When MgCdS<sub>2</sub> (P3m1, trigonal) (+3% strain applied along the [11-20] axis) is calculated with PBE+D4, the strain energy E<sub>s</sub> is 2.915 meV/atom and the tension-positive uniaxial stress is 1.354 GPa.
When In<sub>3</sub>GaTeSe<sub>3</sub> (P3m1, trigonal) ([11-20], [1-100] shear strain component = +2.25%) is calculated with PBE+D3, the strain energy E<sub>s</sub> is 1.006 meV/atom and the shear component of the stress tensor is 0.475 GPa.
We ran MACE-MPA-0 (machine-learned potential) on Al<sub>3</sub>As<sub>2</sub>Sb (I-4m2, tetragonal) (+1.5% strain applied along the [001] axis) and found that its strain energy E<sub>s</sub> is 0.873 meV/atom and its tension-positive uniaxial stress is 0.753 GPa.
We ran EAM (force field) on WMoAl<sub>10</sub> (P312, trigonal) (-0.5% strain applied along the [11-20] axis) and found that its strain energy E<sub>s</sub> is 0.092 meV/atom and its tension-positive uniaxial stress is -0.375 GPa.
When Mg<sub>2</sub>Cd<sub>2</sub>SeTe<sub>3</sub> (Amm2, orthorhombic) (+1% strain applied along the [001] axis) is calculated with GGA-PBE, the strain energy E<sub>s</sub> is 0.230 meV/atom and the tension-positive uniaxial stress is 0.230 GPa.
We ran rev-vdW-DF2 on GeBi<sub>2</sub>Sb<sub>2</sub>Te<sub>7</sub> (P3m1, trigonal) ((0001) in-plane biaxial strain of +0.5%) and found that its strain energy E<sub>s</sub> is 0.313 meV/atom and its average in-plane stress (tensile positive) is 0.328 GPa.
When ilmenite-type MgSnO3 (R-3) (+1.5% uniaxial strain along [0001]) is calculated with rigid-ion Morse (force field), the strain energy E<sub>s</sub> is 1.519 meV/atom and the tension-positive uniaxial stress is 2.806 GPa.
We ran GFN1-xTB (tight binding) on Ga<sub>3</sub>AlN<sub>4</sub> (Cm, monoclinic) ((100) in-plane biaxial strain of +3%) and found that its strain energy E<sub>s</sub> is 14.33 meV/atom and its average in-plane stress (tensile positive) is 5.672 GPa.